Computed values

r²SCAN+rVV10//rev-vdW-DF2 gives the reaction RuCp2* → Ru(Cp)* + (Cp)* on Ru(10-15) precovered with 1.8 (Cp) per nm² (1.69 nm² cell) (remark: the same calculation in rev-vdW-DF2 missed its lab check on clean surfaces' barriers; it binds differently on the clean surface) an energy of the transition state less that on the clean surface, both relative to the gas of 1.01 eV.